DFT results

When Zn on Si's site in 4H-SiC in P63mc (4H polytype, hexagonal (h) Si site, neutral, 2 unpaired electrons, 1e20 defects/cm³) is calculated with PBEsol (partly with r²SCAN force constants) + T-matrix and Boltzmann transport (remark: the same calculation in r2SCAN missed its lab check; leaves out scattering by the defect's spin or reorientation; rough, as its electronic state depends on the k-points; sensitive to a small gap between the defect's levels), the mean phonon-defect scattering rate τ⁻¹ at 2 THz from the force-constant perturbation VK alone is 0.37 ns⁻¹, the mean phonon-defect scattering rate τ⁻¹ at 3 THz from the force-constant perturbation VK alone is 1.9 ns⁻¹, the mean phonon-defect scattering rate τ⁻¹ at 4 THz from the force-constant perturbation VK alone is 6.0 ns⁻¹, the mean phonon-defect scattering rate τ⁻¹ at 6 THz from the force-constant perturbation VK alone is 62 ns⁻¹, the mean phonon-defect scattering rate τ⁻¹ at 8 THz from the force-constant perturbation VK alone is 130 ns⁻¹ and the mean phonon-defect scattering rate τ⁻¹ at 12 THz from the force-constant perturbation VK alone is 120 ns⁻¹.